First-principles data

With HSE06, we obtain for AlSiCN in No. 31 a theoretical band gap of 3.68 eV.